Simulation summary

Q: What does HSE06-D3//r2SCAN+rVV10 give for AlMe3 adsorbed on GaAs(110), with one OH on each top Ga and one H on each top As (non-dissociative adsorption, θ = 0.74 nm⁻²) (remark: not checked against measurements; the surface is metastable, as it has a lower form; at best metastable, as a reacted form is lower in r2SCAN+rVV10)?
A: The adsorption energy (against half a free Al2Me6 molecule) is -1.08 eV.

Q: What does BEEF-vdW on rescaled rev-vdW-DF2 geometries give for Cl adsorbed on Al/Rh-terminated RhAl(110) (1.3 chlorine atoms per square nanometre, energetically most favourable site) (remark: the same calculation in rev-vdW-DF2 missed its lab check on pure metals)?
A: The adsorption energy (Cl taken from gaseous HCl minus ½ H2, negative if exothermic) is -1.08 eV.

Task: estimate the HSE06-D3//r2SCAN+rVV10 result for AlMe3 adsorbed on a free monolayer of MoS2, with one top S in 16 missing (non-dissociative adsorption, θ = 0.72 nm⁻²) (remark: not checked against measurements).
Answer: adsorption energy (against half a free Al2Me6 molecule) -0.37 eV

Task: estimate the r2SCAN+rVV10 result for AlMe2Cl adsorbed on InP(100)-(2×2), ending in P dimers with one H each (non-dissociative adsorption, θ = 0.72 nm⁻²) (remark: not checked against measurements; at best metastable, as a reacted form is lower in r2SCAN+rVV10).
Answer: adsorption energy (against half a free [AlMe2Cl]2 molecule) -0.69 eV

Task: estimate the rev-vdW-DF2//r2SCAN+rVV10 result for AlMe2Cl adsorbed on diamond(111), with one H on each top C atom (non-dissociative adsorption, θ = 1.14 nm⁻²) (remark: not checked against measurements).
Answer: adsorption energy (against half a free [AlMe2Cl]2 molecule) 0.24 eV

Q: What does r2SCAN+rVV10 give for AlCl3 adsorbed on freestanding monolayer h-BN (non-dissociative adsorption, θ = 0.74 nm⁻²) (remark: not checked against measurements)?
A: The adsorption energy (against half a free Al2Cl6 molecule) is -0.10 eV.

Task: estimate the rev-vdW-DF2//r2SCAN+rVV10 result for the reaction InCH3(g) → InCH3* (adsorption of a growth species) on clean (2×2)-reconstructed GaN(000-1) with gallium adatoms (slab model with a 1.05 nm² lateral cell) (remark: not checked against measurements; a bond of the slab itself opens).
Answer: adsorption energy (negative if bound) -2.60 eV

Q: What does HSE06-D3//r2SCAN+rVV10 give for AlCl3 on hydroxylated α-Al2O3(0001) (5.1 terminal OH, 5.1 bridging OH per nm²) (non-dissociative adsorption, θ = 0.73 nm⁻²) (remark: not checked against measurements; a bond of the surface opens)?
A: The adsorption energy (against half a free Al2Cl6 molecule) is -2.07 eV.

Task: estimate the RPBE//r2SCAN+rVV10 result for the reaction P2(g) → P2* (adsorption of a growth species) on clean Si(001)-2×1, with its top layer of Ge (2.36 nm² cell) (remark: not checked against measurements).
Answer: adsorption energy (negative if bound) -1.45 eV

Q: What does RPBE//r2SCAN+rVV10 give for the reaction GaCH3(g) → GaCH3* (adsorption of a growth species) on H-passivated AlN(0001) (three-quarters of the surface atoms H-terminated, A = 1.00 nm² per cell) (remark: not checked against measurements)?
A: The adsorption energy (negative if bound) is -2.06 eV.

Q: What does ωB97M-V//r2SCAN+rVV10 give for AlMe3 adsorbed on α-cristobalite SiO2(101) with 4.9 single silanols per nm² (coverage 0.61 per nm², intact) (remark: the same calculation in r2SCAN+rVV10 missed its lab check)?
A: The adsorption energy (against half a free Al2Me6 molecule) is -0.62 eV.

Task: estimate the RPBE-D3//r2SCAN+rVV10 result for an amorphous Si2N2O surface (NH2: 1.7 nm⁻², OH: 3.4 nm⁻², NH: 3.4 nm⁻²) with adsorbed AlCl3 (non-dissociative adsorption, θ = 0.85 nm⁻²) (remark: not checked against measurements; one small patch, and a learned potential made the glass; the surface is metastable, as it has a lower form; a bond of the surface opens).
Answer: adsorption energy (against half a free Al2Cl6 molecule) -1.51 eV

Q: What does RPBE-D3(0) on r2SCAN+rVV10 geometries give for a defect-free freestanding 1H-WSe2 monolayer with one He atom on it (remark: r2SCAN+rVV10 missed its lab check on the few such cases measured)?
A: The adsorption energy (in its physisorption well, negative if bound) is -0.039 eV and the energy relative to the free gas (in its well within the opening) is 4.92 eV.

Q: What does r2SCAN+rVV10 on rescaled rev-vdW-DF2 geometries give for H_ad on Al3Ti(110) (Al termination) (1.4 hydrogen atoms per square nanometre, energetically most favourable site) (remark: the same calculation in rev-vdW-DF2 missed its lab check on pure metals)?
A: The adsorption energy (H taken from gaseous ½ H2, negative if exothermic) is -0.17 eV.

Task: estimate the rev-vdW-DF2 on r2SCAN+rVV10 geometries result for one Ne atom on freestanding O-doped porous graphene (one C₆ ring removed, O substituting for the 6 rim atoms) (remark: r2SCAN+rVV10 missed its lab check on the few such cases measured).
Answer: adsorption energy (in its physisorption well, negative if bound) -0.048 eV

Task: estimate the HSE06-D3//r2SCAN+rVV10 result for AlMe3 adsorbed on bare amorphous HfO2 (non-dissociative adsorption, θ = 0.84 nm⁻²) (remark: not checked against measurements; one small patch, and a learned potential made the glass).
Answer: adsorption energy (against half a free Al2Me6 molecule) -2.06 eV

Task: estimate the rev-vdW-DF2 result for AlCl3 adsorbed on W(110), with half a layer of O in threefold hollows (2×1) (coverage 0.88 per nm², intact) (remark: not checked against measurements; at best metastable, as a reacted form is lower in r2SCAN+rVV10).
Answer: adsorption energy (against half a free Al2Cl6 molecule) -1.04 eV

Task: estimate the ωB97M-V//r2SCAN+rVV10 result for AlCl3 on OH/H-terminated Si(100)-(2×1), one of each per dimer, with the OH groups all on one side of the dimer row (non-dissociative adsorption, θ = 0.85 nm⁻²) (remark: not checked against measurements).
Answer: adsorption energy (against half a free Al2Cl6 molecule) -1.38 eV

Task: estimate the RPBE-D3(0) on r2SCAN+rVV10 geometries result for one Ne atom on free-standing monolayer h-BN with a six-atom hole (one ring) whose 6 rim atoms each carry one H (remark: r2SCAN+rVV10 missed its lab check on the few such cases measured).
Answer: adsorption energy (in its physisorption well, negative if bound) -0.043 eV

Task: estimate the ωB97M-V//r2SCAN+rVV10 result for AlCl3 on SH/H-terminated Ge(100)-(2×1), one of each per dimer, with the SH groups all on one side of the dimer row (non-dissociative adsorption, θ = 0.78 nm⁻²) (remark: not checked against measurements).
Answer: adsorption energy (against half a free Al2Cl6 molecule) -0.60 eV

Task: estimate the r2SCAN+rVV10 on rescaled rev-vdW-DF2 geometries result for atomic F on the Si-terminated Mo3Si(110) surface (1.5 F atoms/nm², most stable site) (remark: the same calculation in rev-vdW-DF2 missed its lab check on pure metals).
Answer: adsorption energy (F taken from gaseous HF minus ½ H2, negative if exothermic) -1.22 eV

Q: What does HSE06-D3(BJ)//r2SCAN+rVV10 give for the reaction GaCH3(g) → GaCH3* (adsorption of a growth species) on bare InN(11-20) surface (slab model with a 1.40 nm² lateral cell) (remark: not checked against measurements)?
A: The adsorption energy (negative if bound) is -2.72 eV.

Q: What does r2SCAN+rVV10 give for the reaction GaCH3(g) → GaCH3* (adsorption of a growth species) on clean Si(001)-2×1, with its top layer of As (simulation box cross-sectional area: 2.36 nm2) (remark: not checked against measurements; a bond of the slab itself opens)?
A: The adsorption energy (negative if bound) is -2.35 eV.

Task: estimate the rev-vdW-DF2 on r2SCAN+rVV10 geometries result for a single Ne atom on a freestanding 1H-MoS2 monolayer with one S vacancy in the top surface (remark: r2SCAN+rVV10 missed its lab check on the few such cases measured).
Answer: adsorption energy (in its physisorption well on the upper side, negative if bound) -0.052 eV

Q: What does vdW-DF2 give for BH3 on Ru(0001) with every fcc hollow filled by H (non-dissociative adsorption, θ = 0.99 nm⁻²) (remark: not checked against measurements; a bond of the surface opens)?
A: The adsorption energy (against half a free B2H6 molecule) is 0.10 eV.

Q: What does rev-vdW-DF2 give for AlMe2Cl adsorbed on bare cubic TaN(100), distorted (coverage 0.65 per nm², intact) (remark: the same calculation in r2SCAN+rVV10 missed its lab check; the thin slab distorts; the surface is metastable, as it has a lower form)?
A: The adsorption energy (against half a free [AlMe2Cl]2 molecule) is -1.72 eV.

Task: estimate the ωB97M-V//r2SCAN+rVV10 result for TMA on the clean MgO(100) surface (non-dissociative adsorption, θ = 0.71 nm⁻²) (remark: not checked against measurements).
Answer: adsorption energy (against half a free Al2Me6 molecule) -1.53 eV

Q: What does RPBE on rescaled rev-vdW-DF2 geometries give for surface-bound atomic oxygen on copper (110) (1.8 oxygen atoms per square nanometre, energetically most favourable site) (remark: the same calculation in rev-vdW-DF2 missed its lab check on pure metals)?
A: The adsorption energy (O taken from gaseous H2O minus H2, negative if exothermic) is 1.00 eV.

Task: estimate the rev-vdW-DF2//r2SCAN+rVV10 result for AlMe2Cl adsorbed on bare zinc-blende ZnS(110) (coverage 0.82 per nm², intact) (remark: the same calculation in r2SCAN+rVV10 missed its lab check).
Answer: adsorption energy (against half a free [AlMe2Cl]2 molecule) -0.73 eV

Q: What does BEEF-vdW on rescaled rev-vdW-DF2 geometries give for surface-bound atomic oxygen on iridium (111) (1.7 oxygen atoms per square nanometre, energetically most favourable site) (remark: the same calculation in rev-vdW-DF2 missed its lab check on pure metals)?
A: The adsorption energy (O taken from gaseous H2O minus H2, negative if exothermic) is 0.62 eV.

Q: What does r2SCAN+rVV10 give for a single Ar atom interacting with a perfect free-standing graphene monolayer (remark: r2SCAN+rVV10 missed its lab check on the few such cases measured)?
A: The adsorption energy (in its physisorption well, negative if bound) is -0.102 eV.

Task: estimate the r2SCAN+rVV10 result for AlCl3 on the bare (0001) facet of hexagonal La2O3 (non-dissociative adsorption, θ = 0.83 nm⁻²) (remark: not checked against measurements).
Answer: adsorption energy (against half a free Al2Cl6 molecule) -2.87 eV